With PBE, we obtain for the Si₂CGe (1 0 0) surface (Pmn2₁) (slab thickness = 9.7 Å) an EA of 4.63 eV.
Calculations on ordered Hf₀.₅Ti₀.₅O₂ (P2₁) with PBE+U yield a theoretical band-gap energy of 2.76 eV. When Hf0.5Ti0.5O2 (orthorhombic, Pbcn) is measured, the optical gap is 3.42 eV (film, annealed, indirect allowed transition, XPS Hf:Ti 0.38:0.62, optical absorption).
With PBE, we obtain for B at the C position (B_C) in 211 MAX phase Zr₂AlC (doped with 12.5% boron) (remark: doubtful: the average over energy may be far from the value at the Fermi level itself, and can even change the other way) an average DOS within approximately ±0.4 eV of the Fermi level of 0.439 states/eV per atom.
With PBEsol, we obtain for the Al₄N₃P (112̄0) surface (P3m1) (slab thickness = 6.5 Å) an average nearest-neighbor distance of 1.888 Å, a film thickness (nucleus to nucleus) of 6.421 Å and a separation of the closest pair of atoms of 1.777 Å.
Calculations on ordered Hf₀.₅Zr₀.₅SO (Cmmm) with SevenNet-0 (machine-learned potential) yield a formation energy per atom of -2.38 eV atom⁻¹.
With PBE, we obtain for the (001) surface of PtS2 (Pa-3) (8.7 Å film) (remark: doubtful: it includes the strain energy of another functional's geometry) a surface energy of -0.43 J m-2.
With PBE, we obtain for P substituting for Ge in Ti4GeC3 (P-43m) (1 in 4) a substitution energy of -2.42 eV.
Calculations on a neutral H interstitial defect (Hᵢ) in alpha-hafnium (supercell of 36 atoms) with r2SCAN yield an average DOS within approximately ±0.4 eV of the Fermi level of 0.783 states/eV per atom.
Calculations on Co2PdNi (Pmmm) with r2SCAN yield a magnetization M of 1.23 μB/atom.
Calculations on Nb at the Mo position (Nb_Mo) in ordered W₀.₅Mo₀.₅O₃ (P4mm) (1 of 4 replaced) with r2SCAN yield a substitution energy of -0.89 eV.
With PBE, we obtain for LaTiSi2 (Pmc21) a V/N of 21.3 A^3/atom.
With r2SCAN+D3(BJ)-ATM, we obtain for the ordered Cd₀.₅Zn₀.₅Se (112̄0) surface (P3m1) (slab thickness = 6.2 Å) an EA of 3.73 eV.
Calculations on the (101) surface of CuO (P42/mmc) (15.1 Å film) with r2SCAN yield a theoretical band-gap energy of 0.00 eV.
Calculations on the Ni₂InSb (1 0 0) surface (Pmn2₁) (slab thickness = 7.6 Å) with PBE yield a surface energy of 1.02 J m-2.
With PBE+D3(BJ), we obtain for O at the N position (O_N) in Ga₂Al₂NP₃ (C2) (1 of 4 replaced) (remark: doubtful: it includes the strain energy of another functional's geometry) a substitution energy of -1.16 eV.
With EAM (force field), we obtain for the (010) surface of TiW3 (Cmmm) (6.7 Å film) a surface energy of 2.23 J m-2.
Calculations on a two-dimensional crystal of Bi₂OS₂ (P4/nmm) (1 layer thick) with PBE+D3 yield an EA of 4.18 eV.
With PBEsol, we obtain for Cs₃Rb₃Cl₃I₂Br (Cmm2) a density ρ of 4.177 g/cm³, an average nearest-neighbor distance of 3.517 Å, a cell length a of 5.881 Å, a lattice parameter b of 17.66 Å, a c-axis length of 8.382 Å and an average distance from Br to its 14 nearest neighbors of 3.887 Å.
Calculations on a two-dimensional crystal of MgSnI₆ with HSE06 yield an EA of 5.31 eV.
With PET-OMat-S (machine-learned potential), we obtain for In3Al2GaAs3Sb3 (P31m) a V/N of 29.9 A^3/atom.
Calculations on a two-dimensional crystal of PtSeTe with GLLB-SC yield a CBM effective mass of 0.92 mₑ.
Calculations on neutral antisite Zr on the Ta sublattice (Zr_Ta) (site 3 of 3) in Zr₂Ta₅C₇ (C2/m) (supercell of 28 atoms) with r2SCAN yield an average DOS within approximately ±0.4 eV of the Fermi level of 0.275 states/eV per atom.
With r2SCAN, we obtain for Li₃Pb (Fm3̄m) an average DOS within approximately ±0.4 eV of the Fermi level of 0.296 states/eV per atom.
With PBE, we obtain for a two-dimensional crystal of ordered Sn₀.₅Ge₀.₅Te₀.₅Se₁.₅ (remark: doubtful) a work function φ of 5.61 eV.
Calculations on CsCl-type ScCu with PBE yield an average DOS within approximately ±0.2 eV of the Fermi level of 0.698 states/eV per atom and an average electron speed at the Fermi level of 4.823 10⁵ m/s.
Calculations on C at the N position (C_N) in γ-germanium nitride (1 of 16 replaced) with SevenNet-l3i5 (machine-learned potential) yield a substitution energy of 2.10 eV.
Calculations on the Y₃Ru (0 1 0) surface (Pnma) (slab thickness = 9.1 Å) with HSE06 yield a theoretical band-gap energy of 0.00 eV.
With LDA, we obtain for a two-dimensional crystal of CdI2-type tin diselenide (1 layer thick) a theoretical min. direct gap of 1.036 eV. As measured, bulk SnSe2 (CdI2 type (C6), P-3m1) has a smallest direct gap of 1.62 eV (direct transition, optical absorption).
Calculations on In substituting for Pb in tetragonal PbTiO3 (P4mm) (25% In) with r2SCAN yield a total spin moment per cell of 1 μ_B and a maximum atom-resolved spin moment of 0.424 μ_B.
With PBE, we obtain for the ordered Cd₀.₂₅Zn₀.₇₅O (0 1 0) surface (Cm) (slab thickness = 6.6 Å) an E_vac − E_VBM of 6.00 eV.
Calculations on a neutral vacancy on the Na sublattice (V_Na) in O'3-sodium nickel oxide (supercell of 36 atoms) with PBE yield a total spin moment per cell of 8 μ_B and a maximum atom-resolved spin moment of 0.719 μ_B.
Calculations on Fe at the Co position (Fe_Co) in Ta₂Co (I4/mcm) (25% Fe-doped, under -1% (001) epitaxial strain) with optB88-vdW yield an average DOS within approximately ±0.4 eV of the Fermi level of 0.970 states/eV per atom.